Calculated properties

We ran DFT-HSE06 on ZrMoSe4 in C2/m, #12 (remark: doubtful: it includes the strain energy of another functional's geometry) and found that its formation energy is -0.95 eV per atom.
When CuIn3P2Se2 in P-4m2, #115 is calculated with DFT-r2SCAN, the formation energy is -0.46 eV per atom.
We ran DFT-PBEsol on Ni3S2 in R32 and found that its formation energy is -0.47 eV per atom. In experiments on Ni3S2 (R32), the formation enthalpy is -47.5 kcal/mol (298 K, H2-H2S equilibrium).
We ran rev-vdW-DF2 on WRh3 in P6_3/mmc, #194 (remark: doubtful: it includes the strain energy of another functional's geometry) and found that its formation energy is -0.28 eV per atom.
When TiPtGa in P63/mmc is calculated with DFT-HSE06, the formation energy is -0.95 eV per atom.
We ran optB88-vdW on LuAsO4 in I41/a and found that its formation energy is -2.58 eV per atom.
We ran DFT-PBEsol on La2CdSi in Fm-3m, #225 and found that its formation energy is -0.43 eV per atom.
When ordered In0.8Ga0.2P in Imm2, #44 is calculated with r2SCAN+rVV10 (remark: doubtful: it includes the strain energy of another functional's geometry), the formation energy is -0.37 eV per atom.
When Hf2VCN2 in Cm is calculated with DFT (LDA) (remark: doubtful: it includes the strain energy of another functional's geometry), the formation energy is -1.17 eV per atom.
When Au4CaSb2 in R-3m is calculated with MS-PBEl, the formation energy is -0.35 eV per atom.
We ran r2SCAN+rVV10 on Li2SiTeO6 in R3, #146 and found that its formation energy is -2.10 eV per atom.
When ordered Ta0.25Nb0.75Cr2 in P-4m2, #115 is calculated with DFT-r2SCAN, the formation energy is 0.13 eV per atom.
When BaSeBr in Immm, #71 is calculated with PET-OMAD-S+D3(BJ) (machine-learned potential), the formation energy is -1.93 eV per atom.
When Au3Ga3SSe5 in Cm, #8 is calculated with BEEF-vdW (remark: doubtful: it includes the strain energy of another functional's geometry), the formation energy is -0.24 eV per atom.
We ran SevenNet-l3i5 (machine-learned potential) on CsEuS2 in P6_3/mmc, #194 and found that its formation energy is -1.53 eV per atom.
When TaNbW4Mo2 in P-4m2, #115 is calculated with PET-MAD-S 1.6 (machine-learned potential), the formation energy is -0.07 eV per atom.